Calculated properties

- Ti-Mo compound TiMo4 in R-3m, Sc on the Ti site (ScTi), 1-in-7 replacement: HSE06 substitution energy 1.07 eV
- Rh-Pt-Al compound RhPt3Al4 in R3, neutral Rh monovacancy (VRh), 32-atom supercell, referenced to the pure elements: r2SCAN+SOC (remark: doubtful: it includes the strain energy of another functional's geometry) defect formation energy 1.68 eV